{"compound": "shorted Hf0.5Zr0.5O2-based FeCAP (Pca21 phase, (111) orientation) with Rh(111) electrodes", "system": "6 cation planes thick, ordered alloy, fcc Rh strained to fit the film, abrupt single-domain model, polarization counted from cubic fluorite, with 1/2 O removed and 1/2 F added for each outermost cation at its top interface, polarized away from the top interface, at the interface that the polarization points toward", "method": "r2SCAN+rVV10", "remark": "not checked against measurements", "d_int (last cation plane of the film to first plane of the electrode) [Å]": 2.73, "first-layer buckling of the electrode [Å]": 0.17, "Bader charge per unit area of the electrode half nearer the interface [e/nm²]": -1.21, "average Bader charge of the film's outermost O atoms [e]": -1.25, "furthest extent of the film's oxygen beyond its last cation layer towards the electrode [Å]": 0.77}
{"compound": "LaF3(0001)", "system": "ligand transfer F* + GaCl3 → Cl* + GaFCl2, which hands Cl to a top La atom (originally bonded to 9 F), 1.33 nm² cell", "method": "transition-state theory on r2SCAN+rVV10", "remark": "this method missed its lab check on barriers; a higher saddle may lie on the way; a lower path may exist; the products lie above the transition state", "base-10 logarithm of the forward rate constant in s⁻¹ at 150 °C, with the adsorbed state as the initial state": -0.7, "base-10 logarithm of the forward rate constant in s⁻¹ at 250 °C, with the adsorbed state as the initial state": 1.7, "base-10 logarithm of the forward rate constant in s⁻¹ at 350 °C, with the adsorbed state as the initial state": 3.4}
{"compound": "GaSb-I", "system": "substitutional vanadium on the gallium site, net magnetization 2 μB (q = 0), 3 μB (q = -1)", "method": "HISS + one-dimensional multiphonon theory with HSE06 coupling", "remark": "from an extrapolated curve; such values missed their lab check badly, and real capture can be far faster", "σ_n (direct multiphonon, 300 K, q = 0) [cm²]": 1.2e-24}
{"compound": "H-covered Si(110) with one adatom bound to each topmost Si", "system": "etch step (*Si)(*SiH)2Si(OCH3) + HCl(g) → (*Si)(*SiH)SiCl(OCH3) + *SiH2 (HCl breaking the Si-Si chain bond), periodic slab with a lateral area of 1.25 nm²", "method": "RPBE//r2SCAN+rVV10", "remark": "r2SCAN+rVV10 missed its lab check on barriers", "activation barrier relative to the adsorbed reactants [eV]": 1.69, "E(TS) − E(separated reactants) [eV]": 1.80, "reverse activation barrier [eV]": 0.74, "E_a,overall (largest value of later-state energy minus earlier-state energy) [eV]": 1.80}
{"compound": "amorphous gallium zinc oxide with an atomic Ga:Zn ratio of 1:2", "system": "O atom (bonded to 2 Ga and 1 Zn; 3.56 Å from the defect) at an O vacancy with one H 3.8 Å away (charge -1; as H on metal; the missing O was bonded to 2 Ga and 1 Zn; the metals nearest to the vacant site are Zn at 1.7 Å, Ga at 1.8 Å, Zn at 2.1 Å, Zn at 2.4 Å and Zn at 2.8 Å)", "method": "HSE06 on r2SCAN geometries", "remark": "such values missed their lab check; a learned potential made the glass; metals trap two of the electrons, and in HSE06 such forms are almost never as stable as charge +1", "¹⁷O C_Q [MHz]": 3.80}
{"compound": "Ga diffusion along the coincidence interface of Cu(111) with N-terminated WC-type TaN(0001)", "system": "matched at 4:3 surface cells, rotated by 30°, TaN strained by -0.6% and -0.6%", "method": "r²SCAN", "remark": "this method missed its lab check; an idealized interface", "Q ∥ [-101] (incl. any defect formation) [eV]": 0.97, "Q ∥ [1-21] (incl. any defect formation) [eV]": 0.97, "minimum activation energy over directions, referenced to bulk diffusion [eV]": -0.90, "activation energy in the easiest direction minus the bulk value, plus the segregation energy [eV]": -0.95}
{"compound": "AlN(0001) with a mixed 3:1 OH:H2O termination covering all outermost Al atoms", "system": "etch step *Al + *OH + HI(g) → *Al-I + H2O(g) (HI turning OH into H2O), periodic slab with a lateral area of 1.00 nm²", "method": "r2SCAN+rVV10", "remark": "other bonds change too; the polar slab has an unscreened field; the surface is metastable, as it has a lower form", "length of the newly formed Al–I bond in the product [Å]": 2.63}
{"compound": "an extra Bi atom in amorphous W2C", "system": "relaxed from the largest voids, mean over sites", "method": "RPBE on r2SCAN geometries", "remark": "not checked against measurements; a learned potential made the glass; an estimate, as the glass settled further at some sites", "solution energy referenced to bulk Bi [eV]": 4.14}
{"compound": "RuCl2(CO)* → RuCl(CO)* + Cl* on Al/Ru-terminated RuAl(110)", "method": "harmonic transition-state theory on rev-vdW-DF2", "remark": "this method missed its lab check on barriers", "lg(k_fwd/s⁻¹) at 200 °C": 10.8, "lg(k_fwd/s⁻¹) at 300 °C": 11.1, "lg(k_fwd/s⁻¹) at 400 °C": 11.3, "300 °C reverse rate constant per site at unit coverages, log10(k/s⁻¹)": 9.6}
{"compound": "gaseous SnCl4(py)", "system": "name: tetrachloro(pyridine)tin", "method": "binary-encounter-Bethe (BEB) theory on G0W0 levels//ωB97X-D3(BJ)", "remark": "not checked against measurements", "electron-impact total ionization cross section (TICS) at 12 eV [Å²]": 0.677, "electron-impact total ionization cross section (TICS) at 15 eV [Å²]": 4.57, "electron-impact total ionization cross section (TICS) at 20 eV [Å²]": 11.5, "electron-impact total ionization cross section (TICS) at 30 eV [Å²]": 21.2, "electron-impact total ionization cross section (TICS) at 50 eV [Å²]": 28.8, "electron-impact total ionization cross section (TICS) at 70 eV [Å²]": 30.1}
{"compound": "wurtzite ZnO", "system": "Ni_Zn center, net magnetization 3 μB (q = +1), 2 μB (q = 0)", "method": "r²SCAN", "remark": "such energies were too low in their lab check", "vertical photoionisation energy for hole release from charge state +1 [eV]": 1.23}
{"compound": "monoclinic HfO2", "space_group": "P2_1/c, monoclinic", "system": "W_Hf-Al_Hf pair, charge 0, spin 1/2, about C1 symmetry, nucleus: O with 1 W at 2.16 Å, 2 Hf at 2.16 to 2.37 Å, 1 Al at 2.18 Å and 1 O at 2.47 Å, 2.16 Å from the atom with the most spin", "method": "r2SCAN on HSE06 geometries", "¹⁷O nuclear quadrupole coupling e²Qq/h [MHz]": 2.11, "Voronoi atomic spin population ρ [electrons]": 0.025}
{"compound": "bare (110)-oriented tantalum surface", "system": "surface Ta atom (bonded to 10 Ta, and to Cl and Ta of the adsorbate; 0.1 Å above the adsorbate-free surface's top heavy atom; one of 2 alike) beside reacted TaCl5 (split into Cl3Ta (on Ta) and 2 × Cl (on Ta)), areal coverage of 0.81 per square nanometer", "method": "RPBE ΔSCF on r2SCAN+rVV10 geometries", "remark": "its lab check passed, but had no case like this; other products may be lower", "Ta 4f7/2 binding energy (referenced to the Fermi level, calibrated to one measured line) [eV]": 22.03, "E_B(Ta 4f7/2) − E_B(substrate Ta 4f7/2) [eV]": 0.46}
{"compound": "WN", "space_group": "Pm-3m", "system": "Ar migration by the interstitial mechanism, at rest Ar takes a site of N and pushes that atom out, under 1 bar of Ar, as if the solution stayed dilute and no compound formed", "method": "RPBE + harmonic transition-state theory on rescaled r2SCAN geometries and vibrations", "remark": "not checked against measurements; the lowest interstitial has a host atom off its site, which may take a high barrier to reach; in the undisturbed crystal it would dissolve less, bind to vacancies much more strongly and perhaps move faster; the small cell strains the interstitial, raising its energy; one saddle of the network is mostly a move of host atoms, with an assumed prefactor; a lower path may have been missed; reaching this path from the most stable site may cost more", "log₁₀ of the permeability Φ (atoms m⁻¹ s⁻¹) at 100 °C": -160.3, "log₁₀ of the permeability Φ (atoms m⁻¹ s⁻¹) at 400 °C": -82.1, "log₁₀ of the permeability Φ (atoms m⁻¹ s⁻¹) at 800 °C": -45.9}
{"compound": "Bi1 Sb1 Te3", "space_group": "P2/m, monoclinic", "system": "I_Te center, ordered alloy, 2n site, 1 Sb + 2 Bi nearest neighbours at a mean 3.04 Å", "method": "DD-RSH-CAM", "remark": "a further charge may be stable; this method missed its lab check", "most positive stable charge state [e]": 1, "minimum stable charge state [e]": 0.00}
{"compound": "cubic Y2O3", "space_group": "Ia-3", "system": "Hf on Y's site next to N on O's site, charge -1, spin 1/2, on the Y site with 6 O at a mean 2.28 Å, about C1 symmetry, nucleus: Y with 6 O at 2.28 to 2.36 Å, with the most spin", "method": "PBEsol on HSE06 geometries", "Voronoi atomic spin population ρ [electrons]": 0.164}